Relaxed structures from a DFT study of a free-standing (111) film of 6 cation layers cut from polar orthorhombic (Pca21) Hf0.5Zr0.5O2; polar axis c, Hf and Zr in alternate planes, 1×2 cell, with 2 × (OH⁻ added on the positive face and H⁺ added on the negative face), doped with 2 La for Hf and 1 O vacancy per 91 Å² cell

They can include metastable forms, forms that only their symmetry keeps from distorting, and reference structures, such as a clean host or a free molecule. Many lattices were held, and may come from another functional. Learned potentials proposed many of the starting structures, and made any amorphous part.

A film (4 H, 22 Hf, 2 La, 97 O and 24 Zr atoms), relaxed in r2SCAN+rVV10:
149
Lattice="7.1419 0 0 7.0829 12.7104 0 0 0 32.9" pbc="T T F"
H 5.748 5.359 6.987
H 9.289 11.716 6.987
O 5.744 4.611 7.593
O 9.286 10.967 7.592
O 4.314 6.715 8.049
O 0.773 0.36 8.05
O 8.731 5.729 8.093
O 12.273 12.086 8.094
O 7.225 8.905 8.25
O 3.683 2.55 8.251
Zr 3.631 4.911 8.725
Zr 7.173 11.266 8.725
Hf 5.268 1.303 9.013
Zr 1.86 1.742 9.004
O 6.893 2.61 9.003
Hf 8.809 7.658 9.011
Zr 5.401 8.097 9.002
O 10.435 8.966 9.002
Hf 7.203 4.661 9.121
Hf 10.744 11.017 9.121
O 3.389 0.317 9.644
O 6.93 6.672 9.642
O 9.105 3.757 9.784
O 12.646 10.114 9.782
O 5.063 4.704 10.092
O 8.606 11.059 10.091
O 6.386 0.057 10.259
O 9.927 6.412 10.257
O 4.654 2.078 10.907
O 8.194 8.434 10.905
O 1.611 1.442 11.029
O 5.151 7.798 11.027
O 7.263 4.64 11.301
O 10.805 10.996 11.301
Zr 3.505 0.469 11.79
Zr 7.045 6.825 11.787
Hf 8.836 3.383 11.947
Zr 5.365 3.714 11.89
Hf 12.378 9.74 11.945
Zr 8.905 10.07 11.889
Hf 7.196 0.247 12.08
Hf 10.737 6.603 12.078
O 3.345 4.519 12.204
O 6.889 10.874 12.202
O 6.986 2.308 12.58
O 10.526 8.665 12.577
O 5.478 5.788 12.769
O 9.021 12.144 12.772
O 5.192 0.229 12.883
O 8.732 6.586 12.877
O 2.882 2.052 13.129
O 6.424 8.408 13.126
O 8.181 4.094 13.88
O 11.731 10.449 13.877
O 5.182 3.449 13.994
O 8.722 9.807 13.996
O 7.277 0.307 14.312
O 10.817 6.664 14.309
Zr 7.051 2.483 14.722
Zr 10.591 8.842 14.717
Zr 8.941 5.724 14.817
Zr 12.486 12.079 14.825
Hf 5.249 5.381 14.914
Hf 8.794 11.736 14.917
Hf 3.613 2.273 15.011
O 6.921 6.531 15.05
Hf 7.149 8.633 15.01
O 3.386 0.174 15.052
O 3.39 4.319 15.525
O 6.936 10.677 15.536
O 5.466 1.445 15.693
O 9.003 7.801 15.688
O 1.624 2.225 15.805
O 5.16 8.585 15.802
O 6.418 4.068 16.109
O 9.986 10.432 16.101
O 4.615 6.096 16.844
O 8.169 12.452 16.847
O 8.713 5.448 16.912
O 12.281 11.819 16.936
O 7.228 8.682 17.249
O 3.691 2.321 17.252
Zr 3.459 4.49 17.657
Zr 7.009 10.848 17.677
Hf 5.271 1.04 17.842
Zr 1.812 1.398 17.761
Hf 8.79 7.388 17.824
Zr 5.345 7.762 17.757
O 6.952 2.178 17.957
Hf 7.153 4.284 17.986
O 10.473 8.54 17.965
Hf 10.717 10.642 17.985
O 6.932 6.344 18.463
O 10.495 12.699 18.479
O 9.017 3.464 18.663
O 12.57 9.821 18.665
O 5.159 4.236 18.792
O 8.724 10.598 18.778
O 9.948 6.061 18.98
O 13.538 12.438 19.034
O 4.711 1.746 19.777
O 8.237 8.084 19.785
O 1.602 1.14 19.888
O 5.097 7.514 19.854
O 7.208 4.303 20.242
O 10.815 10.693 20.251
Zr 3.52 0.188 20.6
Zr 6.989 6.536 20.594
Zr 8.924 9.762 20.723
Hf 8.831 3.04 20.838
Zr 5.329 3.439 20.763
Hf 10.671 6.354 20.823
O 3.356 4.214 20.923
Hf 5.233 9.39 20.897
Hf 7.146 12.671 20.887
O 6.907 10.567 20.964
O 6.901 2.028 21.415
O 10.483 8.403 21.437
O 5.376 5.558 21.579
O 8.996 11.862 21.574
O 8.621 6.069 21.673
O 12.312 12.527 21.755
O 3.022 1.735 21.89
O 6.433 8.034 21.956
O 8.75 9.61 22.835
O 8.488 3.496 22.935
O 10.619 6.431 22.891
O 11.927 9.974 23.021
O 0.24 0.164 23.098
O 5.351 3.429 23.054
Zr 6.921 2.162 23.523
Zr 10.48 8.421 23.626
Hf 5.037 5.462 23.714
Zr 8.876 5.482 23.661
Hf 8.739 11.425 23.672
Zr 12.484 11.934 23.697
La 3.379 2.212 24.097
O 10.44 12.388 24.111
La 6.906 8.513 24.196
O 6.943 5.596 24.264
O 8.927 7.384 24.494
O 5.488 1.161 24.577
O 3.413 4.586 24.621
O 4.88 7.47 24.613
O 6.923 10.915 24.618
O 9.701 9.975 25.054
O 8.263 2.03 25.175
H 10.156 10.288 25.839
H 7.908 1.527 25.913

A film (4 H, 22 Hf, 2 La, 97 O and 24 Zr atoms), relaxed in r2SCAN+rVV10:
149
Lattice="7.1419 0 0 7.0829 12.7104 0 0 0 33.1" pbc="T T F"
H 5.724 5.389 7.018
H 9.266 11.745 7.016
O 5.72 4.64 7.624
O 9.263 10.996 7.621
O 0.75 0.389 8.081
O 8.709 5.757 8.124
O 4.29 6.744 8.082
O 12.251 12.114 8.124
O 3.661 2.579 8.283
O 7.202 8.933 8.282
Zr 3.609 4.938 8.757
Zr 7.15 11.295 8.755
Hf 5.245 1.332 9.042
Zr 1.837 1.771 9.034
O 6.871 2.639 9.031
Hf 8.787 7.686 9.041
Zr 5.378 8.126 9.033
O 10.411 8.995 9.03
Hf 10.721 11.046 9.149
Hf 7.181 4.69 9.151
O 3.366 0.346 9.673
O 6.908 6.7 9.673
O 9.082 3.786 9.815
O 12.623 10.142 9.813
O 5.041 4.732 10.122
O 8.584 11.088 10.118
O 6.364 0.086 10.288
O 9.903 6.44 10.289
O 4.633 2.105 10.937
O 8.171 8.461 10.935
O 1.587 1.472 11.06
O 5.127 7.826 11.058
O 7.24 4.668 11.331
O 10.781 11.025 11.33
Zr 3.481 0.499 11.82
Zr 7.022 6.853 11.819
Zr 5.342 3.743 11.919
Zr 8.881 10.099 11.914
Hf 8.813 3.412 11.98
Hf 12.353 9.769 11.976
Hf 7.17 0.276 12.111
Hf 10.711 6.629 12.11
O 3.324 4.546 12.233
O 6.865 10.902 12.229
O 6.963 2.337 12.613
O 10.502 8.692 12.606
O 5.454 5.817 12.801
O 8.994 12.174 12.799
O 5.167 0.256 12.913
O 8.707 6.612 12.912
O 2.863 2.081 13.16
O 6.398 8.435 13.156
O 8.163 4.122 13.913
O 11.701 10.479 13.909
O 5.158 3.478 14.025
O 8.695 9.834 14.02
O 7.249 0.336 14.344
O 10.79 6.689 14.343
Zr 10.564 8.867 14.742
Zr 7.026 2.511 14.755
Hf 5.224 5.406 14.942
Zr 8.916 5.749 14.862
Hf 8.766 11.765 14.938
Zr 12.454 12.11 14.861
Hf 3.589 2.304 15.047
Hf 7.126 8.66 15.039
O 3.357 0.202 15.082
O 6.896 6.559 15.085
O 3.374 4.346 15.569
O 6.905 10.707 15.559
O 5.438 1.475 15.726
O 8.978 7.833 15.719
O 1.601 2.257 15.834
O 5.134 8.607 15.825
O 6.406 4.103 16.135
O 9.947 10.455 16.128
O 4.595 6.122 16.877
O 8.152 12.474 16.869
O 8.709 5.488 16.959
O 12.246 11.851 16.972
O 3.669 2.35 17.297
O 7.195 8.707 17.277
Zr 3.448 4.518 17.713
Zr 6.983 10.887 17.695
Zr 1.783 1.428 17.789
Zr 5.318 7.78 17.769
Hf 5.245 1.066 17.891
Hf 8.775 7.426 17.864
O 6.926 2.209 17.972
Hf 7.128 4.303 18.016
O 10.463 8.563 17.984
Hf 10.65 10.675 18.011
O 3.377 0.023 18.514
O 6.919 6.362 18.486
O 8.999 3.505 18.698
O 12.524 9.859 18.683
O 5.148 4.271 18.837
O 8.669 10.609 18.808
O 9.935 6.108 19.055
O 13.544 12.465 19.059
O 4.74 1.757 19.841
O 8.194 8.125 19.801
O 1.548 1.201 19.892
O 5.1 7.512 19.897
O 7.198 4.325 20.29
O 10.707 10.684 20.267
Zr 3.413 0.205 20.637
Zr 7.008 6.54 20.589
Zr 5.337 3.433 20.844
Hf 12.295 9.412 20.786
Zr 8.815 9.822 20.811
Hf 8.84 3.054 20.872
Hf 10.652 6.351 20.913
Hf 7.1 0.022 20.951
O 3.377 4.242 20.97
O 6.826 10.596 21.013
O 10.401 8.398 21.411
O 6.97 2.059 21.544
O 8.872 11.97 21.617
O 5.402 5.656 21.69
O 8.617 6.082 21.742
O 12.183 12.433 21.682
O 2.998 1.744 21.934
O 6.57 8.149 21.912
O 11.877 9.852 22.839
O 5.322 3.439 23.006
O 8.585 3.563 22.957
O 8.76 9.657 22.959
O 10.614 6.518 23.053
O 6.943 0.197 23.278
Zr 10.391 8.482 23.57
Zr 12.435 11.653 23.584
Zr 7.1 2.29 23.691
Zr 8.84 5.49 23.745
Hf 5.124 5.452 23.787
Hf 6.921 8.623 23.806
La 3.461 2.331 24.184
La 8.771 11.779 24.187
O 5.336 7.525 24.396
O 8.535 7.51 24.353
O 10.97 12.611 24.409
O 6.985 5.119 24.452
O 6.703 10.477 24.622
O 3.423 4.694 24.705
O 1.4 1.497 24.837
O 10.285 9.852 25.173
O 5.726 2.181 25.281
H 10.824 9.788 25.965
H 6.057 1.773 26.084

A film (4 H, 22 Hf, 2 La, 97 O and 24 Zr atoms), relaxed in r2SCAN+rVV10:
149
Lattice="7.1419 0 0 7.0829 12.7104 0 0 0 33.1" pbc="T T F"
H 5.708 5.297 7.014
H 9.25 11.651 7.014
O 5.703 4.549 7.621
O 9.245 10.903 7.621
O 0.733 0.297 8.078
O 8.692 5.667 8.123
O 4.273 6.653 8.08
O 12.233 12.022 8.122
O 3.642 2.486 8.28
O 7.185 8.84 8.281
Zr 3.59 4.849 8.754
Zr 7.132 11.204 8.753
Hf 5.226 1.24 9.039
Zr 1.819 1.679 9.033
O 6.852 2.547 9.03
Hf 8.769 7.595 9.041
Zr 5.362 8.033 9.034
O 10.394 8.902 9.032
Hf 7.162 4.598 9.15
Hf 10.703 10.953 9.15
O 3.348 0.254 9.673
O 6.891 6.609 9.674
O 9.064 3.695 9.812
O 12.606 10.05 9.812
O 5.025 4.64 10.118
O 8.566 10.996 10.118
O 9.887 6.349 10.288
O 13.429 12.705 10.286
O 4.614 2.015 10.934
O 8.156 8.369 10.936
O 1.568 1.381 11.058
O 5.112 7.735 11.059
O 7.222 4.577 11.331
O 10.764 10.932 11.331
Zr 3.464 0.408 11.818
Zr 7.008 6.762 11.82
Zr 5.323 3.652 11.916
Zr 8.865 10.007 11.915
Hf 8.796 3.322 11.977
Hf 12.339 9.676 11.976
Hf 7.151 0.184 12.108
Hf 10.694 6.538 12.11
O 3.308 4.455 12.228
O 6.849 10.811 12.227
O 6.944 2.247 12.61
O 10.488 8.6 12.609
O 5.437 5.728 12.8
O 8.976 12.084 12.799
O 5.15 0.167 12.909
O 8.693 6.518 12.914
O 2.844 1.991 13.156
O 6.387 8.344 13.159
O 8.15 4.03 13.911
O 11.696 10.385 13.908
O 5.139 3.392 14.024
O 8.679 9.744 14.02
O 7.228 0.243 14.344
O 10.774 6.595 14.347
Zr 7.006 2.421 14.747
Zr 10.552 8.775 14.745
Hf 5.208 5.317 14.942
Zr 8.898 5.66 14.865
Hf 8.747 11.674 14.937
Zr 12.436 12.019 14.859
Hf 3.564 2.217 15.043
Hf 7.11 8.568 15.045
O 3.339 0.113 15.077
O 6.884 6.465 15.083
O 3.352 4.259 15.575
O 6.897 10.611 15.576
O 5.415 1.396 15.723
O 8.962 7.744 15.721
O 1.577 2.158 15.828
O 5.124 8.512 15.828
O 6.403 4.013 16.131
O 9.945 10.369 16.11
O 4.607 6.014 16.879
O 8.132 12.389 16.874
O 8.694 5.412 16.978
O 12.233 11.773 16.955
O 3.629 2.263 17.295
O 7.189 8.604 17.304
Zr 3.431 4.428 17.719
Zr 6.966 10.799 17.712
Zr 1.753 1.34 17.783
Zr 5.303 7.685 17.787
Hf 5.219 0.988 17.877
Hf 8.768 7.327 17.873
O 6.908 2.119 17.978
Hf 7.078 4.226 18.021
O 10.45 8.471 17.963
Hf 10.653 10.578 17.986
O 6.909 6.281 18.541
O 10.441 12.631 18.493
O 8.943 3.428 18.699
O 12.507 9.777 18.653
O 5.125 4.146 18.824
O 8.684 10.508 18.782
O 10.011 6.039 19.049
O 13.476 12.391 19.055
O 4.667 1.672 19.822
O 1.543 1.072 19.914
O 5.09 7.483 19.901
O 8.298 7.972 19.855
O 7.128 4.267 20.333
O 10.712 10.582 20.263
Zr 3.441 0.105 20.592
Zr 6.943 6.446 20.659
Hf 8.734 2.979 20.829
Hf 5.211 9.349 20.805
Zr 8.836 9.695 20.771
O 6.903 10.511 20.842
Zr 5.244 3.361 20.88
O 3.29 4.172 20.927
Hf 10.566 6.295 20.942
Hf 14.166 12.654 20.945
O 6.868 1.97 21.458
O 10.51 8.351 21.61
O 5.264 5.607 21.679
O 8.648 5.979 21.74
O 8.936 11.897 21.703
O 12.118 12.33 21.746
O 3.04 1.722 21.895
O 6.565 8.053 21.931
O 8.555 3.465 22.878
O 8.611 9.607 22.886
O 12.235 9.82 22.851
O 5.091 3.309 23.045
O 14.11 12.608 23.074
O 10.328 6.606 23.553
Zr 8.78 5.293 23.75
Zr 10.553 8.75 23.705
Zr 12.334 11.699 23.726
Zr 3.328 2.259 23.809
Hf 6.882 8.647 23.849
Hf 8.597 11.58 23.773
La 6.909 2.052 23.918
O 7.3 6.627 24.134
La 5.144 5.524 24.166
O 10.469 10.915 24.331
O 1.929 0.837 24.417
O 4.798 0.915 24.431
O 6.878 10.69 24.631
O 5.082 8.049 24.691
O 3.127 4.125 24.755
O 8.829 8.611 25.088
O 7.215 4.189 25.174
H 8.851 8.087 25.893
H 7.501 4.285 26.086

A film (4 H, 22 Hf, 2 La, 97 O and 24 Zr atoms), relaxed in r2SCAN+rVV10:
149
Lattice="7.1419 0 0 7.0829 12.7104 0 0 0 33" pbc="T T F"
H 5.801 5.366 7.021
H 9.318 11.678 7
O 5.804 4.605 7.611
O 9.306 10.952 7.632
O 0.752 0.34 8.092
O 8.776 5.702 8.122
O 4.344 6.683 8.098
O 12.311 12.029 8.117
O 3.738 2.542 8.275
O 7.26 8.879 8.289
Zr 3.675 4.865 8.741
Zr 7.198 11.226 8.771
Hf 5.342 1.256 9.019
Zr 1.891 1.717 9.008
O 6.941 2.603 9.009
Hf 8.851 7.634 9.036
Zr 5.433 8.074 9.048
O 10.474 8.937 9.015
Hf 7.248 4.645 9.151
Hf 10.776 10.986 9.155
O 3.431 0.299 9.644
O 6.972 6.655 9.676
O 9.155 3.73 9.82
O 12.68 10.082 9.828
O 5.119 4.683 10.103
O 8.65 11.022 10.121
O 6.398 0.01 10.308
O 9.936 6.387 10.305
O 4.765 2.034 10.901
O 8.246 8.416 10.945
O 1.583 1.396 10.996
O 5.182 7.788 11.074
O 10.839 10.962 11.339
O 7.308 4.626 11.355
Zr 3.555 0.436 11.789
Zr 7.115 6.836 11.816
Zr 5.408 3.683 11.876
Zr 8.927 10.077 11.94
Hf 8.883 3.339 11.96
Hf 12.415 9.721 12.009
Hf 7.218 0.249 12.137
Hf 10.75 6.587 12.111
O 3.417 4.491 12.228
O 6.916 10.865 12.236
O 10.534 8.653 12.621
O 7.066 2.33 12.669
O 5.525 5.814 12.761
O 9.035 12.125 12.804
O 2.941 1.987 12.947
O 5.227 0.228 12.956
O 8.752 6.513 12.977
O 6.491 8.388 13.184
O 11.772 10.432 13.941
O 5.329 3.571 14.005
O 8.524 3.96 14.109
O 8.714 9.791 14.064
O 3.715 6.645 14.321
O 7.315 0.332 14.4
Zr 10.606 8.856 14.746
Hf 5.356 5.428 14.812
Zr 7.008 2.486 14.856
Zr 12.47 12.103 14.928
Zr 9.022 5.762 14.98
Hf 8.784 11.704 14.998
O 3.385 0.066 15.101
La 3.456 2.43 15.089
Hf 7.17 8.643 15.11
O 6.996 6.515 15.162
O 6.891 10.666 15.627
O 5.157 8.415 15.745
O 9.069 7.766 15.819
O 5.547 1.418 15.913
O 3.731 4.844 16.041
O 1.335 2.34 16.232
O 6.37 4.161 16.199
O 9.991 10.371 16.171
O 8.198 12.387 16.96
O 8.68 5.396 17.099
O 12.233 11.804 17.064
O 7.244 8.703 17.33
O 3.568 2.278 17.55
Zr 6.927 10.81 17.809
La 5.138 7.555 17.924
Hf 5.177 1.005 18.005
Zr 1.668 1.316 18.001
Zr 3.294 4.361 18.036
Hf 8.668 7.382 18.008
Hf 7.092 4.223 18.081
Zr 10.602 10.653 18.104
O 10.221 8.636 18.218
O 6.799 2.181 18.295
O 7.009 6.236 18.734
O 10.435 12.681 18.692
O 5.126 4.358 18.848
O 12.477 9.815 18.816
O 8.878 3.429 18.903
O 8.587 10.647 18.988
O 10.17 6.182 19.077
O 13.515 12.438 19.176
O 4.6 1.726 19.994
O 8.128 8.058 19.973
O 1.558 1.133 20.114
O 5.145 7.482 20.229
O 7.138 4.296 20.425
O 10.707 10.682 20.41
Zr 3.416 0.142 20.804
Zr 6.971 6.485 20.836
Zr 5.317 3.364 20.909
Zr 8.842 9.731 20.895
O 3.296 4.194 20.971
Hf 12.278 9.431 21.039
Hf 8.713 3.054 21.067
Hf 3.557 6.328 21.096
O 6.825 10.546 21.134
Hf 7.055 12.654 21.067
O 10.418 8.334 21.636
O 6.895 1.959 21.659
O 5.349 5.455 21.786
O 8.893 11.843 21.772
O 8.721 6.139 21.853
O 12.226 12.528 21.874
O 2.863 1.759 22.193
O 6.451 8.112 22.218
O 5.106 3.183 22.994
O 8.117 3.757 22.971
O 8.67 9.554 23.012
O 11.656 10.112 22.96
O 3.619 6.381 23.343
O 0.06 0.019 23.36
Zr 8.845 5.503 23.815
Hf 8.636 11.375 23.843
Zr 12.378 11.851 23.81
Zr 6.979 2.118 23.863
Hf 5.101 5.011 23.852
Zr 10.527 8.494 23.856
Hf 3.394 2.005 24.085
O 6.811 6.102 24.12
Hf 6.947 8.383 24.097
O 10.341 12.478 24.115
O 5.244 1.152 24.627
O 3.256 4.155 24.562
O 8.796 7.503 24.62
O 6.798 10.506 24.573
O 5.084 8.188 24.846
O 1.54 1.832 24.851
O 6.195 3.705 25.206
O 9.756 10.076 25.205
H 6.671 4.002 25.984
H 10.213 10.357 26

A film (4 H, 22 Hf, 2 La, 97 O and 24 Zr atoms), relaxed in r2SCAN+rVV10:
149
Lattice="7.1419 0 0 7.0829 12.7104 0 0 0 33" pbc="T T F"
H 5.757 5.329 7.015
H 9.304 11.698 7.018
O 5.75 4.584 7.626
O 9.301 10.948 7.622
O 0.793 0.339 8.085
O 8.736 5.708 8.124
O 4.325 6.693 8.081
O 12.281 12.076 8.14
O 3.691 2.526 8.297
O 7.23 8.886 8.287
Zr 3.637 4.891 8.76
Zr 7.183 11.253 8.759
O 6.901 2.586 9.04
Hf 8.81 7.639 9.044
Zr 5.404 8.076 9.036
O 10.438 8.946 9.039
Hf 5.272 1.285 9.059
Zr 1.869 1.722 9.05
Hf 7.209 4.637 9.153
Hf 10.747 11 9.16
O 3.396 0.298 9.697
O 6.939 6.647 9.675
O 9.109 3.739 9.82
O 12.648 10.098 9.815
O 5.072 4.678 10.125
O 8.622 11.038 10.117
O 6.417 0.042 10.298
O 9.933 6.386 10.281
O 8.193 8.413 10.942
O 4.672 2.046 10.959
O 1.623 1.434 11.08
O 5.158 7.774 11.055
O 7.265 4.608 11.338
O 10.811 10.987 11.348
Zr 3.511 0.45 11.847
Zr 7.052 6.797 11.819
Zr 5.375 3.691 11.931
Zr 8.903 10.057 11.919
Hf 8.839 3.368 11.994
Hf 12.384 9.722 11.967
Hf 7.198 0.235 12.126
Hf 10.733 6.56 12.104
O 3.363 4.479 12.22
O 6.892 10.857 12.221
O 6.997 2.288 12.644
O 10.523 8.635 12.573
O 5.484 5.766 12.806
O 9.007 12.14 12.811
O 5.215 0.213 12.94
O 8.733 6.517 12.892
O 2.896 2.037 13.181
O 6.415 8.383 13.159
O 8.208 4.064 13.946
O 11.747 10.429 13.911
O 5.19 3.446 14.037
O 8.728 9.826 14.016
O 10.803 6.604 14.328
O 7.298 0.308 14.421
Zr 10.612 8.793 14.683
Zr 7.049 2.485 14.787
Hf 5.239 5.361 14.945
Zr 8.922 5.714 14.899
Zr 12.484 12.077 14.88
Hf 7.092 8.637 15.044
Hf 8.778 11.696 14.965
O 3.387 0.132 15.062
Hf 3.591 2.258 15.063
O 6.911 6.499 15.104
O 6.899 10.697 15.536
O 3.416 4.293 15.601
O 8.975 7.812 15.572
O 5.444 1.492 15.751
O 5.09 8.453 15.845
O 1.61 2.174 15.9
O 6.424 4.08 16.189
O 10.021 10.275 16.157
O 4.556 6.11 16.909
O 8.752 5.371 17.009
O 12.203 12.004 17.028
O 8.555 12.315 17.045
O 7.107 8.572 17.246
O 3.643 2.34 17.336
Zr 3.474 4.48 17.753
Zr 1.822 1.434 17.891
Zr 5.481 7.604 17.859
Hf 10.577 10.954 17.938
Zr 5.255 1.191 17.982
O 7.014 2.195 18.035
La 9.038 7.629 17.965
La 6.924 10.812 17.981
Hf 7.207 4.314 18.059
O 11.913 9.496 18.49
O 3.399 0.116 18.718
O 6.961 6.316 18.653
O 9.052 3.501 18.828
O 5.205 4.144 18.837
O 9.005 10.046 18.807
O 10.261 6.084 19.186
O 13.408 12.682 19.29
O 4.57 1.84 20.012
O 1.582 1.177 20.068
O 5.213 7.546 20.055
O 8.158 8.092 20.165
O 7.236 4.363 20.349
O 10.83 10.834 20.408
O 6.871 10.55 20.725
Zr 3.477 0.228 20.818
Zr 7.018 6.541 20.78
Zr 5.366 3.449 20.885
Zr 8.957 9.788 20.91
Hf 8.793 3.116 21.002
Hf 12.289 9.449 21.025
Hf 7.147 0.065 21.097
O 3.353 4.23 21.147
Hf 3.598 6.335 21.093
O 6.937 2.05 21.627
O 10.487 8.382 21.587
O 8.889 11.844 21.729
O 5.422 5.517 21.767
O 8.762 6.185 21.873
O 12.286 12.602 21.917
O 2.849 1.775 22.204
O 6.372 8.166 22.22
O 11.707 10.16 22.931
O 5.153 3.217 23.006
O 8.135 3.814 22.95
O 8.677 9.577 22.997
O 0.116 0.08 23.356
O 3.677 6.439 23.366
Hf 5.143 5.047 23.841
Zr 8.882 5.546 23.8
Hf 8.669 11.408 23.835
Zr 12.408 11.916 23.833
Zr 7.03 2.191 23.854
Zr 10.579 8.527 23.86
Hf 3.433 2.07 24.076
O 6.833 6.174 24.127
Hf 6.968 8.406 24.082
O 10.367 12.515 24.1
O 5.28 1.198 24.633
O 3.299 4.199 24.554
O 8.837 7.554 24.61
O 6.835 10.563 24.554
O 1.583 1.906 24.854
O 5.115 8.275 24.876
O 6.25 3.764 25.205
O 9.794 10.118 25.187
H 6.728 4.065 25.98
H 10.247 10.399 25.985

A film (4 H, 22 Hf, 2 La, 97 O and 24 Zr atoms), relaxed in r2SCAN+rVV10:
149
Lattice="7.1419 0 0 7.0829 12.7104 0 0 0 33.3" pbc="T T F"
H 10.069 11.069 6.993
O 9.595 11.139 7.826
H 8.646 12.346 7.978
O 0.861 0.204 8.443
O 8.752 5.47 8.519
O 4.517 6.401 8.482
O 12.319 11.839 8.47
O 3.374 2.781 8.555
O 6.843 9.065 8.55
O 7.272 2.787 8.921
O 10.769 9.002 9.089
La 5.33 1.482 9.193
La 8.807 7.839 9.173
Zr 3.485 4.886 9.297
Zr 6.917 11.108 9.328
Zr 1.874 1.799 9.475
Zr 5.345 7.994 9.453
Hf 10.782 10.997 9.574
Hf 7.368 4.63 9.773
O 3.33 0.306 10.052
O 6.898 6.618 10.134
O 5.289 4.26 10.225
O 8.713 10.69 10.287
O 12.635 10.113 10.443
O 9.123 3.737 10.488
O 6.529 0.018 10.692
O 10.088 6.355 10.712
O 1.582 1.459 11.531
O 4.558 2.088 11.509
O 5.123 7.811 11.537
O 8.117 8.44 11.511
O 10.758 11.009 11.788
O 7.256 4.647 11.869
Zr 3.482 0.468 12.232
Zr 7.028 6.865 12.284
Zr 5.343 3.713 12.381
Zr 8.883 10.084 12.363
Hf 12.352 9.735 12.492
Hf 7.158 0.262 12.575
Hf 8.849 3.351 12.552
Hf 10.712 6.63 12.592
O 3.376 4.516 12.67
O 6.896 10.877 12.664
O 6.945 2.316 13.092
O 10.486 8.681 13.085
O 5.434 5.793 13.237
O 8.975 12.155 13.235
O 5.164 0.187 13.36
O 8.72 6.551 13.381
O 2.829 2.024 13.684
O 6.351 8.406 13.677
O 8.176 4.084 14.432
O 11.692 10.455 14.406
O 5.149 3.443 14.497
O 8.684 9.803 14.494
O 7.242 0.308 14.821
O 10.795 6.669 14.827
Zr 7.014 2.48 15.242
Zr 10.556 8.847 15.234
Zr 8.916 5.741 15.342
Zr 12.446 12.09 15.331
Hf 5.219 5.377 15.413
Hf 8.755 11.734 15.408
Hf 3.574 2.272 15.547
O 6.895 6.524 15.549
Hf 7.114 8.636 15.536
O 3.351 0.166 15.564
O 3.365 4.323 16.05
O 6.899 10.68 16.045
O 5.43 1.445 16.214
O 8.973 7.803 16.212
O 1.58 2.224 16.338
O 5.119 8.59 16.335
O 6.394 4.066 16.607
O 9.932 10.422 16.605
O 8.697 5.47 17.448
O 4.604 6.093 17.352
O 12.238 11.823 17.446
O 8.142 12.447 17.351
O 3.65 2.31 17.776
O 7.19 8.667 17.77
Zr 3.433 4.494 18.189
Zr 6.973 10.849 18.185
Zr 1.767 1.391 18.289
Zr 5.31 7.751 18.286
Hf 5.226 1.032 18.363
Hf 8.767 7.391 18.362
O 6.903 2.18 18.497
Hf 7.126 4.287 18.482
O 10.445 8.536 18.497
Hf 10.666 10.643 18.479
O 6.911 6.335 19
O 10.452 12.689 19.001
O 8.979 3.472 19.164
O 12.521 9.828 19.164
O 5.136 4.22 19.275
O 8.676 10.575 19.273
O 9.98 6.093 19.539
O 13.522 12.447 19.54
O 4.632 1.725 20.306
O 8.172 8.081 20.305
O 1.588 1.151 20.415
O 5.129 7.507 20.413
O 7.195 4.333 20.719
O 10.736 10.689 20.718
Zr 3.44 0.159 21.121
Zr 6.981 6.515 21.12
Zr 5.33 3.383 21.24
Zr 8.871 9.739 21.238
Hf 8.761 3.078 21.36
O 3.32 4.197 21.441
Hf 3.547 6.328 21.412
Hf 12.303 9.434 21.358
O 6.861 10.553 21.443
Hf 7.088 12.682 21.412
O 6.919 1.987 21.962
O 10.461 8.342 21.961
O 5.383 5.491 22.091
O 8.924 11.846 22.091
O 8.708 6.187 22.198
O 12.249 12.542 22.199
O 2.885 1.751 22.507
O 6.426 8.106 22.506
O 5.137 3.195 23.335
O 8.129 3.774 23.275
O 8.678 9.55 23.334
O 11.67 10.129 23.275
O 0.088 0.036 23.676
O 3.63 6.392 23.675
Zr 8.855 5.511 24.134
Zr 12.396 11.866 24.135
Zr 7.004 2.144 24.179
Hf 5.115 5.028 24.167
Zr 10.545 8.499 24.178
Hf 8.657 11.382 24.167
Hf 3.42 2.024 24.4
O 6.817 6.13 24.448
Hf 6.961 8.379 24.399
O 10.358 12.485 24.449
O 5.267 1.163 24.947
O 3.276 4.163 24.882
O 8.808 7.518 24.946
O 6.817 10.517 24.882
O 1.564 1.855 25.163
O 5.106 8.21 25.162
O 6.23 3.73 25.523
O 9.772 10.085 25.523
H 6.698 4.025 26.307
H 10.24 10.379 26.307
